First-principles data

According to RPBE on rescaled r2SCAN geometries, a free-standing 1.94 nm thick (10-10) film of Al3Ir in P63/mmc (16 atomic layers, both faces Al-terminated) (remark: not checked against measurements; partly reconstructed from the ideal cut) has an energy per atom relative to the bulk crystal at 0 K (excess atoms referenced to Al metal) of 0.115 eV per atom and a 0 K surface excess energy per nominal area with a metallic Al reservoir for off-stoichiometric atoms of 1.15 J/m^2.
At the r²SCAN level, a freestanding (100) thin film (t = 1.79 nm) of cubic TaC (tantalum carbide) in Fm-3m, No. 225 (8 atomic layers) (remark: not checked against measurements) shows an energy per atom relative to the bulk crystal at 0 K of 0.128 eV per atom and an excess energy normalized by the nominal surface area at 0 K of 1.64 J/m^2.
According to RPBE on rescaled r2SCAN geometries, a freestanding (110) thin film (t = 1.75 nm) of cubic HfN (hafnium nitride) in Fm-3m, No. 225 (11 atomic layers) (remark: not checked against measurements) has an energy per atom relative to the bulk crystal at 0 K of 0.198 eV per atom and an excess energy normalized by the nominal surface area at 0 K of 2.37 J/m^2.